Computed values

formula & space group & theory & volume [Å³ per atom] \\
\hline
Ti$_5$SnP$_6$ & C2/m & PBE & 16.6 \\